DFT results

Ca2Mg9La (space group No. 12), copper incorporated on the magnesium sublattice (site 3 of 3), sublattice concentration 1/27 by HSE06 => substitutional energy 0.17 eV
Na4TlI5(0 1 0) (space group No. 71), 9.9-Å-thick slab by PBEsol => γ_surf 0.10 J m-2